We ran HISS on a C dangling bond (backed by three C, a C on a Si site of the top layer) near the interface of SiO2 on the polar faces of 4H-SiC (model 4) (1.1 Å into the 4H-SiC from interface 1, the Si face, (0001), of 4H-SiC against SiO2) (remark: one site in one model; the same calculation in HSE06 failed its lab check) and found that its +1/0 CTL referenced to the 4H-SiC VBM is 1.66 eV.